Calculated properties

r²SCAN+rVV10 predicts that the band of the skeletal bend at C bonded to three C and Ru (mixed with the antisymmetric Ru-C stretch of CH bonded to two C and Ru; one mode per cell) at the reacting site before the step O-H* + O-Ru(EtCp)* → (O)2Ru* + EtCpH (earlier: Ru(EtCp)(dmpd) binds at O-H and loses dmpd as Hdmpd; dmpd = 2,4-dimethylpentadienyl) on amorphous SiO2 with 4.1 OH per nm² (1.5 nm² cell) (remark: not checked against measurements; one small patch, and a learned potential made the glass) has an integrated IR absorption intensity per cell, polarised along the surface normal of 0.0 km/mol.